Computed values

crystal & system & functional & remark & result \\
\hline
amorphous InGaZnO₄ quenched at 270 K/ps & O atom (bonded to 1 In, 2 Ga and 1 Zn at 1.89 to 2.24 Å), pristine structure from quench run 2 & LAK on r2SCAN geometries & such values missed their lab check; a learned potential made the glass & C_Q(¹⁷O) 1.75 MHz \\
clean (110) surface of NiAl & surface Al atom (bonded to 6 Ni and 3 Al, and to O of the adsorbate; 0.2 Å above the adsorbate-free surface's top heavy atom; one of 2 alike) beside intact adsorbed Si(OEt)4, surface concentration Γ = 1.08 nm⁻² & r2SCAN on r2SCAN+rVV10 geometries & partly dissociated, with a bond stretched by over 18% & ground-state Bader charge of Al 1.86 e; Q_Bader of Al (final state, incl. core-hole charge) 0.55 e; peak-to-peak variation of the initial-state aluminum 2p3/2 shift among like atoms 0.31 eV \\